At the r²SCAN+U level, Mg30CoMnO32 in P4/mmm shows a shear modulus of 130 GPa and a Young's modulus of 309 GPa.
According to r²SCAN, B2LuO6Sc in R-3 has a shear modulus of 77 GPa and a Young's modulus of 201 GPa.
At the r²SCAN level, ordered Rb0.25Na0.75Ag2 in R3m shows a shear modulus of 19 GPa and a Young's modulus of 50 GPa.
According to GGA-PBEsol, Ge2Nb3 in P4/mbm has a shear modulus of 98 GPa and a Young's modulus of 250 GPa.
At the r²SCAN level, CaHf4N6 in Cmcm shows a shear modulus of 117 GPa and a Young's modulus of 292 GPa.
According to r²SCAN, Hf2N3Sc in P-3m1 has a shear modulus of 183 GPa and a Young's modulus of 443 GPa.
According to r²SCAN, N2Ti3 in C2/m has a shear modulus of 116 GPa and a Young's modulus of 295 GPa.
At the r²SCAN+rVV10 level, PbSnTe2 in R-3m shows a shear modulus of 30 GPa and a Young's modulus of 73 GPa.
According to r²SCAN+rVV10, C2FNOS in Pca21 has a shear modulus of 5 GPa and a Young's modulus of 14 GPa.
At the r²SCAN level, Nb2O6Sr in P21/c shows a shear modulus of 62 GPa and a Young's modulus of 159 GPa.
According to r²SCAN, Ru3Rh in P63/mmc has a shear modulus of 177 GPa and a Young's modulus of 450 GPa.
At the r²SCAN+rVV10 level, Tl2Mg2S5 in P-3m1 shows a shear modulus of 17 GPa and a Young's modulus of 45 GPa.
At the r²SCAN+rVV10 level, Ag2BeS4Si in Pc shows a shear modulus of 24 GPa and a Young's modulus of 65 GPa.
At the r²SCAN level, CaFe4La3O12 in Pm shows a shear modulus of 78 GPa and a Young's modulus of 204 GPa.
According to r²SCAN+rVV10, AgCuAl2Te4 in I-4 has a shear modulus of 21 GPa and a Young's modulus of 57 GPa.
At the r²SCAN level, N4ScZr3 in Pm-3m shows a shear modulus of 172 GPa and a Young's modulus of 420 GPa.